Computed values

| Formula | Symmetry | System | Functional | Remark | Result |
|---|---|---|---|---|---|
| NiTiSc | P6̄2m, #189 | Mg substitutional on Sc (MgSc), 1 in 9 | DFT (PBEsol) | - | substitution energy E_sub 0.6 eV |
| L12-ordered Pt₃Cr(111) slab | - | 4.5 Å film | r2SCAN+SOC | doubtful: it includes the strain energy of another functional's geometry | surface energy σ 1.8 J/m2 |
| Bi₄La₈SbTe₃ | R3̄m, #166 | neutral Bi vacancy defect (VBi) (site 2 of 2), 32-atom cell, from the pure elements | DFT (PBEsol) | - | E_f 3.3 eV |
| Zn₄Be₂TeSe₅ | Cm, #8 | - | DFT (PBEsol) | - | speed of sound (longitudinal, polycrystalline) 4.559 km s⁻¹; S-wave velocity of the polycrystalline material 2.481 km s⁻¹; elastic-constant Debye temperature T_D 296.6 K |
| Nb₇Ta₂ | C2/m, #12 | Hf substitutional on Nb (HfNb) (site 1 of 4), 1 in 28 | SOGGA11 | doubtful: it includes the strain energy of another functional's geometry | substitution energy E_sub 0.2 eV |
| Sn₂Si₃C₄Ge(010) slab | Imm2, #44 | 5.1 Å film | HSE06 hybrid DFT | - | calculated E_gap 0.0 eV |
| PtCo₂ | - | (001) slab, about 11 Å thick, with Rh for the outermost Co | WC | - | work function φ 5.2 eV |
| PtNi2Si4 | R-3m | - | PET-OMat-S (machine-learned potential) | - | elastic stiffness constant C44 72.99 GPa; ν_VRH 0.336; speed of sound (longitudinal, polycrystalline) 5.736 km s⁻¹; S-wave velocity of the polycrystalline material 2.849 km s⁻¹; elastic-constant Debye temperature T_D 395.9 K |
| Ba2PdAu3Zn4 | P-4m2 | neutral Au vacancy (4-fold site), 30-atom cell, from the pure elements | DFT (PBEsol) | - | E_f 1.1 eV |
| Pt₃HfMg₂ | P3̄m1, #164 | - | SevenNet-l3i5 (machine-learned potential) | without LO-TO splitting | ω_max(Γ) 286 1/cm |
| 2H-vanadium(IV) selenide | - | 2D slab, 2 layers | HSE06+D3(BJ) | doubtful | electron affinity (EA) 5.4 eV |
| Pt₃Ti(100) slab | I4/mmm, #139 | 5.8 Å film | HSE06 hybrid DFT | - | calculated E_gap 0.0 eV |
| PtLa₄SeS₂ | P2/m, #10 | P substitutional on Se (PSe), 1 in 4 | r2SCAN meta-GGA | - | electronic density of states near the Fermi level (within about 0.4 eV) 0.659 states/eV per atom |
| TiBa₂Se₄ | P2₁/m, #11 | neutral Se vacancy defect (VSe) (site 2 of 3), 28-atom cell | HSEsol | - | calculated widest gap in the density of states around E_F 1.202 eV; calculated E_gap (HOMO-LUMO) 1.067 eV; total spin magnetic moment of the cell 2 μ_B; max. atomic spin moment m_s 1.223 μ_B |
| Ti₂Si₃Nb₂C₇ | Cm, #8 | Ta substitutional on Nb (TaNb) (site 2 of 2), 1 in 6 | PET-OMAD-S (machine-learned potential) | - | substitution energy E_sub -0.2 eV |
| Cu8Al | - | (100) film, about 8 Å thick ({110} on the underlying cubic axes), with Ag for the outermost Cu | r2SCAN meta-GGA | - | calculated E_gap 0.0 eV |
| cobalt phosphoselenide(100) slab | Pca2₁, #29 | 11.0 Å film | HSE06 hybrid DFT | - | average distance from each atom to its closest neighbor 2.231 Å; vertical distance between the film's topmost and bottommost nuclei 9.729 Å; minimum distance between any two atoms 2.149 Å |
| Al₃GaSc₄N₈ | Cm, #8 | neutral Ga interstitial (Gaᵢ), 32-atom cell, from the pure elements | DFT (PBEsol) | - | E_f 5.2 eV |
| CuCo₃(110) slab | P4/mmm, #123 | 5.2 Å film | r2SCAN meta-GGA | doubtful: it includes the strain energy of another functional's geometry | surface energy σ 2.2 J/m2 |
| silver sesquioxide | Fdd2, #43 | - | r2SCAN meta-GGA | - | CBM effective mass 0.87 m_e |
| TaScCaBaO₆ | F4̄3m, #216 | - | DFT (PBEsol) | - | calculated E_gap 3.1 eV |
| In₄PdLa(110) slab | Cmcm, #63 | 13.2 Å film | HSE06 hybrid DFT | - | work function φ 3.6 eV |
| Cu₃AgSr₂As₄ | C222, #21 | Li substitutional on Cu (LiCu) (4-fold site), 1 in 9 | HSE06 hybrid DFT | - | substitution energy E_sub -1.0 eV |
| ordered Cd₀.₈Zn₀.₂Se | R3m, #160 | - | DFT-LDA | doubtful: the gap is so narrow that the bands may be inverted | orientationally averaged effective hole mass (harmonic average) 0.093 m_e |
| In₄Rb₄PoTe₃ | Cm, #8 | - | PET-MAD-S 1.6 (machine-learned potential) | - | G_VRH 13.16 GPa; Hill-averaged Young's modulus 32.54 GPa; highest Γ-point phonon frequency of the simulation cell 166.2 1/cm; ΔE_mix vs. Cmcm RbInPo and Cmcm RbInTe -0.477 meV atom⁻¹; ν_VRH 0.237; speed of sound (longitudinal, polycrystalline) 2.810 km s⁻¹ |
| Zn₄Cr(110) slab | I4/m, #87 | 12.6 Å film | vdW-DF | - | work function φ 3.3 eV |
| Y₄La(101̄1) slab | R3̄m, #166 | 9.2 Å film | r2SCAN meta-GGA | - | work function φ 3.0 eV |
| Pt₄La₃Ge₂ | C2/m, #12 | - | HSE06 hybrid DFT | - | calculated E_gap 0.0 eV |
| Ca3Mg4 | P63/m | (0001) surface, 10.9 Å film | r2SCAN meta-GGA | - | work function φ 3.3 eV |
| GaAuS₂ | R3̄m, #166 | - | HSE06 hybrid DFT | - | calculated E_gap 1.6 eV |
| ZnRhY | P6̄2m, #189 | - | MS-PBEl | doubtful: it includes the strain energy of another functional's geometry | E_form -0.7 eV atom⁻¹ |
| Zr4VN4 | I4/m | (110) surface, 9.8 Å film | MS-PBEl | - | work function φ 2.3 eV |